Calculated properties

When a C atom (bonded to 2 H and 2 C; one of 2 alike) of intact adsorbed tricarbonyl(1,3-cyclohexadiene)ruthenium on bare Mo(110) slab (adsorption density 0.89 nm⁻²) is calculated with r²SCAN+rVV10, the min. C-H bond distance is 1.09 angstrom, the maximum bond distance r_max(C–H) is 1.10 angstrom, the min. C-C bond distance is 1.51 angstrom, the longest C–C bond length is 1.53 angstrom and the perpendicular height above the outermost heavy atom of the adsorbate-free substrate is 4.6 angstrom.

When a C atom (in C4H14HfN3; bonded to 3 H and N; one of 4 alike) of the adsorbed product of the step O-Hf(C5H5)(NMe2)2* + NH3 → O-Hf(NH2)(NMe2)2* + CpH (earlier: HfCp(NMe2)3 binds at O-H and loses NMe2 as HNMe2) on α-cristobalite SiO2(101) surface with 4.9 single silanol groups per nm² (adsorption density 0.61 nm⁻²) is calculated with r²SCAN+rVV10 (remark: the product may have lower forms), the min. C-H bond distance is 1.09 angstrom, the maximum bond distance r_max(C–H) is 1.10 angstrom, the d(C–N) is 1.45 angstrom and the perpendicular height above the outermost heavy atom of the adsorbate-free substrate is 4.0 angstrom.

We ran r²SCAN+rVV10 on a C atom (in C2H6N; bonded to 3 H and N; one of 2 alike) of reacted Sn(NMe2)4 (split into C6H18N3Sn (on Ru) and C2H6N (on Ru)) on bare Ru(0001) slab (adsorption density 0.99 nm⁻²) (remark: other products may be lower) and found that its min. C-H bond distance is 1.10 angstrom, its maximum bond distance r_max(C–H) is 1.11 angstrom, its d(C–N) is 1.46 angstrom and its perpendicular height above the outermost heavy atom of the adsorbate-free substrate is 2.7 angstrom.